Simulation summary

We ran r2SCAN+rVV10 on SiHMe3 adsorbed on Si(100)-(2×1), with one Cl on each dimer atom (intact molecule, surface coverage 0.85 nm^-2) and found that its min. nonbonded d(H···Cl), H in adsorbate, Cl in surface is 2.94 Å.